DFT results

r²SCAN+rVV10 gives KCmNb$_{6}$Cl$_{18}$ (R3, no. 146) an average QTAIM atomic volume of K of 22.3 Å3, a ⟨V$_{Bader}$⟩(Cm) of 19.2 Å3, an average QTAIM atomic volume of Nb of 13.7 Å3 and an average QTAIM atomic volume of Cl of 27.3 Å3. r²SCAN predicts that Pt2Ga (Pmma) has an average QTAIM atomic volume of Pt of 17.3 Å3 and an average QTAIM atomic volume of Ga of 10.3 Å3. r²SCAN predicts that Cu2CdCl4 (P-42m) has an average QTAIM atomic volume of Cu of 14.8 Å3, an average QTAIM atomic volume of Cd of 19.8 Å3 and an average QTAIM atomic volume of Cl of 28.6 Å3. r²SCAN gives AgCoY$_{2}$C (P4/mmm, no. 123) an average QTAIM atomic volume of Y of 15.6 Å3, an average QTAIM atomic volume of Co of 17.6 Å3, an average QTAIM atomic volume of Ag of 28.9 Å3 and an average QTAIM atomic volume of C of 13.9 Å3. r²SCAN gives Pt$_{4}$Y$_{3}$Si$_{6}$ (P2$_{1}$/m, no. 11) an average QTAIM atomic volume of Y of 14.8 Å3, an average QTAIM atomic volume of Pt of 25.1 Å3 and an average QTAIM atomic volume of Si of 14.1 Å3. r²SCAN predicts that Ni$_{3}$FeP$_{2}$ (Ibam, no. 72) has an average QTAIM atomic volume of Fe of 9.1 Å3, an average QTAIM atomic volume of Ni of 10.4 Å3 and an average QTAIM atomic volume of P of 13.3 Å3. r²SCAN predicts that AlFeY$_{3}$S$_{7}$ (P6$_{3}$, no. 173) has an average QTAIM atomic volume of Y of 14.5 Å3, an average QTAIM atomic volume of Fe of 10.6 Å3, an average QTAIM atomic volume of Al of 4.9 Å3 and an average QTAIM atomic volume of S of 26.7 Å3. r²SCAN gives Li2ZrSnSe4 (P2/m) an average QTAIM atomic volume of Li of 4.1 Å3, an average QTAIM atomic volume of Zr of 14.1 Å3, an average QTAIM atomic volume of Sn of 21.1 Å3 and an average QTAIM atomic volume of Se of 34.0 Å3. r²SCAN gives Ga$_{3}$PtSc$_{3}$Ge$_{2}$ (P$\bar{6}$2m, no. 189) an average QTAIM atomic volume of Sc of 11.7 Å3, an average QTAIM atomic volume of Pt of 24.3 Å3, an average QTAIM atomic volume of Ga of 16.1 Å3 and an average QTAIM atomic volume of Ge of 24.7 Å3. r²SCAN predicts that SmRh6Ge4 (P-6m2) has an average QTAIM atomic volume of Sm of 17.4 Å3, an average QTAIM atomic volume of Rh of 16.6 Å3 and an average QTAIM atomic volume of Ge of 13.3 Å3. r²SCAN+rVV10 predicts that Fe3GeTe2 (P63/mmc) has an average QTAIM atomic volume of Fe of 11.4 Å3, an average QTAIM atomic volume of Ge of 15.3 Å3 and an average QTAIM atomic volume of Te of 33.5 Å3. r²SCAN gives TcThAsN (P4/nmm, no. 129) an average QTAIM atomic volume of Th of 19.8 Å3, an average QTAIM atomic volume of Tc of 18.0 Å3, an average QTAIM atomic volume of As of 22.2 Å3 and an average QTAIM atomic volume of N of 13.4 Å3. r²SCAN predicts that In$_{5}$PdCo$_{4}$ (P4/mmm, no. 123) has an average QTAIM atomic volume of Pd of 18.1 Å3, an average QTAIM atomic volume of Co of 14.1 Å3 and an average QTAIM atomic volume of In of 16.6 Å3. r²SCAN gives NiGaSn (F-43m) an average QTAIM atomic volume of Ni of 14.8 Å3, an average QTAIM atomic volume of Ga of 16.1 Å3 and an average QTAIM atomic volume of Sn of 20.8 Å3. r²SCAN+U+rVV10 predicts that FeCdRb$_{2}$Cl$_{6}$ (C2/m, no. 12) has an average QTAIM atomic volume of Rb of 27.8 Å3, an average QTAIM atomic volume of Cd of 15.5 Å3, an average QTAIM atomic volume of Fe of 10.7 Å3 and an average QTAIM atomic volume of Cl of 30.1 Å3. r²SCAN gives Ta$_{2}$Sr$_{3}$O$_{8}$ (R$\bar{3}$m, no. 166) an average QTAIM atomic volume of Sr of 17.2 Å3, an average QTAIM atomic volume of Ta of 11.4 Å3 and an average QTAIM atomic volume of O of 16.2 Å3. r²SCAN gives Al$_{4}$BaSb$_{2}$O$_{12}$ (I4/m, no. 87) an average QTAIM atomic volume of Ba of 24.7 Å3, an average QTAIM atomic volume of Al of 3.2 Å3, an average QTAIM atomic volume of Sb of 8.8 Å3 and an average QTAIM atomic volume of O of 13.2 Å3. r²SCAN gives YCu11Al (C2/m) an average QTAIM atomic volume of Y of 14.6 Å3, an average QTAIM atomic volume of Cu of 13.6 Å3 and an average QTAIM atomic volume of Al of 7.0 Å3. r²SCAN gives Sc5SnSe4 (I4/m) an average QTAIM atomic volume of Sc of 11.8 Å3, an average QTAIM atomic volume of Sn of 35.4 Å3 and an average QTAIM atomic volume of Se of 30.0 Å3. r²SCAN gives Pd$_{5}$Ni (P4/mmm, no. 123) an average QTAIM atomic volume of Ni of 10.5 Å3 and an average QTAIM atomic volume of Pd of 15.1 Å3. r²SCAN+rVV10 gives C$_{8}$H$_{8}$O$_{14}$P$_{2}$Sn$_{4}$ (P2$_{1}$/c, no. 14) an average QTAIM atomic volume of Sn of 26.0 Å3, an average QTAIM atomic volume of H of 6.4 Å3, an average QTAIM atomic volume of C of 7.0 Å3, an average QTAIM atomic volume of P of 3.3 Å3 and an average QTAIM atomic volume of O of 15.3 Å3. r²SCAN+rVV10 predicts that C$_{6}$H$_{5}$AsN$_{2}$S$_{2}$ (P$\bar{1}$, no. 2) has an average QTAIM atomic volume of C of 11.4 Å3, an average QTAIM atomic volume of H of 6.4 Å3, an average QTAIM atomic volume of As of 22.3 Å3, an average QTAIM atomic volume of N of 16.9 Å3 and an average QTAIM atomic volume of S of 21.4 Å3. r²SCAN+U gives InMoO4 (P-3m1) an average QTAIM atomic volume of In of 19.1 Å3, an average QTAIM atomic volume of Mo of 11.3 Å3 and an average QTAIM atomic volume of O of 18.3 Å3. r²SCAN predicts that Al$_{6}$AuSr (P4/mmm, no. 123) has an average QTAIM atomic volume of Sr of 19.4 Å3, an average QTAIM atomic volume of Au of 38.1 Å3 and an average QTAIM atomic volume of Al of 17.6 Å3.